We ran WC on Hf3Zn2 (101) (space group P4/mmm) (d_slab = 6.3 Å) and found that its electronic density of states near the Fermi level (within about 0.2 eV) is 1.091 states/eV per atom.
When a (001)-oriented slab of Rh2B (~8 Å thick) is calculated with HSE, the electronic density of states near the Fermi level (within about 0.2 eV) is 0.492 states/eV per atom.
When ScPdGa (001) (space group Pnma) (d_slab = 11.2 Å) is calculated with GGA-PBEsol, the electronic density of states near the Fermi level (within about 0.2 eV) is 0.792 states/eV per atom.
We ran r²SCAN on Zr2TiGa2 (100) (space group P4/mbm) (d_slab = 10.5 Å) and found that its electronic density of states near the Fermi level (within about 0.2 eV) is 0.610 states/eV per atom, its spin polarization near the Fermi level is 15.13 % and its maximum local spin moment is 1.276 μB.
When Ta2W3Mo2 (space group R-3m) is calculated with GGA-PBEsol, the electronic density of states near the Fermi level (within about 0.2 eV) is 0.402 states/eV per atom, the G_VRH is 125.0 GPa, the modulus of elasticity (Hill average) is 326.4 GPa, the C11 is 443.1 GPa, the C12 is 192.0 GPa and the C13 is 208.4 GPa.
We ran HSE on a (001)-oriented slab of PtCu2 (~11 Å thick) and found that its electronic density of states near the Fermi level (within about 0.2 eV) is 0.301 states/eV per atom.
We ran LDA on TiMo3 (010) (space group Cmmm) (d_slab = 9.0 Å) (remark: doubtful) and found that its electronic density of states near the Fermi level (within about 0.2 eV) is 1.143 states/eV per atom.
When TiNbMo2 (space group Fm-3m) is calculated with GGA-PBEsol, the electronic density of states near the Fermi level (within about 0.2 eV) is 1.108 states/eV per atom, the Fermi velocity averaged over the Fermi surface is 5.083 10⁵ m/s, the G_VRH is 50.39 GPa, the modulus of elasticity (Hill average) is 140.0 GPa, the C11 is 317.8 GPa and the C12 is 155.4 GPa.
When Ag4CuS2 (space group R-3m) is calculated with GGA-PBEsol (remark: doubtful: the average over energy may be far from the value at the Fermi level itself, and can even change the other way), the electronic density of states near the Fermi level (within about 0.2 eV) is 0.306 states/eV per atom.
When Sr2Cu6As5 (101) (space group I4/mmm) (d_slab = 8.2 Å) is calculated with rev-vdW-DF2 (remark: doubtful: the cells may differ in a second way, such as a distortion that only some of them made, so their differences needn't come from the stated change), the electronic density of states near the Fermi level (within about 0.2 eV) is 0.395 states/eV per atom.
When LaPtGe3 (space group I4mm) is calculated with HSE, the electronic density of states near the Fermi level (within about 0.2 eV) is 0.212 states/eV per atom.
When a (110)-oriented slab of CoGaGe (thickness t ≈ 10 Å (ordered-cell indices)) is calculated with HSE, the electronic density of states near the Fermi level (within about 0.2 eV) is 0.427 states/eV per atom.
When In4SbTe3 (space group I4/mmm) is calculated with LDA, the electronic density of states near the Fermi level (within about 0.2 eV) is 0.355 states/eV per atom.
We ran GGA-PBEsol on a (101)-oriented slab of Ta3WMn2 (approximately 12 Å thick, {310} in cubic notation, with iron replacing the outermost manganese) and found that its electronic density of states near the Fermi level (within about 0.2 eV) is 0.851 states/eV per atom, its spin polarization near the Fermi level is -0.65 % and its maximum local spin moment is 1.314 μB.
We ran HISS on a (001) film of Ti5O2 (about 8 Å thick, with Zr for the outermost Ti) and found that its electronic density of states near the Fermi level (within about 0.2 eV) is 0.436 states/eV per atom.
When a (110)-oriented slab of La2AgCu (ca. 8 Å thick, outermost silver exchanged for magnesium) is calculated with GGA-PBEsol, the electronic density of states near the Fermi level (within about 0.2 eV) is 1.188 states/eV per atom.
We ran GGA-PBEsol on Hf2Si (10-10) (space group P-62m) (d_slab = 12.5 Å) and found that its electronic density of states near the Fermi level (within about 0.2 eV) is 0.755 states/eV per atom.
We ran HISS on the (110) surface of Zr8C3N2 (space group C2/m) (5.6 Å film) and found that its electronic density of states near the Fermi level (within about 0.2 eV) is 0.649 states/eV per atom.
We ran HSEsol on Ni2AuSn4 (space group R-3m) and found that its electronic density of states near the Fermi level (within about 0.2 eV) is 0.290 states/eV per atom.
We ran HSE on the (11-20) surface of SrCu (space group R-3m) (8.5 Å film) (remark: doubtful) and found that its electronic density of states near the Fermi level (within about 0.2 eV) is 0.392 states/eV per atom.
We ran GGA-PBEsol on Sr2Ag2Ga (space group C2/c) and found that its electronic density of states near the Fermi level (within about 0.2 eV) is 0.611 states/eV per atom.
When Y6RuRh5 (010) (space group Cmmm) (d_slab = 7.2 Å) is calculated with GGA-PBEsol, the electronic density of states near the Fermi level (within about 0.2 eV) is 0.670 states/eV per atom.
When Sc4Pt2AuAg (11-20) (space group R-3m) (d_slab = 7.0 Å) is calculated with r²SCAN, the electronic density of states near the Fermi level (within about 0.2 eV) is 0.628 states/eV per atom.
When Ta3NbV (100) (space group C2/m) (d_slab = 13.2 Å) is calculated with GGA-PBEsol, the electronic density of states near the Fermi level (within about 0.2 eV) is 1.525 states/eV per atom.
When SrPtAs (11-20) (space group P-6m2) (d_slab = 6.4 Å) is calculated with HSEsol, the electronic density of states near the Fermi level (within about 0.2 eV) is 0.680 states/eV per atom.
We ran BEEF-vdW on HfZrB4 (space group P6/mmm) and found that its electronic density of states near the Fermi level (within about 0.2 eV) is 0.110 states/eV per atom.
When the (010) surface of Ru3CuAl8 (space group Immm) (12.5 Å film) is calculated with AM05, the electronic density of states near the Fermi level (within about 0.2 eV) is 0.220 states/eV per atom.
We ran HSE on CaHfIr (100) (space group P4/nmm) (d_slab = 6.7 Å) and found that its electronic density of states near the Fermi level (within about 0.2 eV) is 0.892 states/eV per atom.
When Ti4AuIn3 (110) (space group P4/mmm) (d_slab = 6.2 Å) is calculated with HISS, the electronic density of states near the Fermi level (within about 0.2 eV) is 0.616 states/eV per atom.
We ran r²SCAN on HfGe2 (100) (space group Cmcm) (d_slab = 3.8 Å) (remark: doubtful) and found that its electronic density of states near the Fermi level (within about 0.2 eV) is 0.587 states/eV per atom.
We ran HSE on RbAgInCl6 (100) (space group C2) (d_slab = 3.5 Å) and found that its electronic density of states near the Fermi level (within about 0.2 eV) is 0.324 states/eV per atom.
We ran r²SCAN on Ba2PtGa (11-20) (space group R3m) (d_slab = 4.5 Å) and found that its electronic density of states near the Fermi level (within about 0.2 eV) is 0.655 states/eV per atom.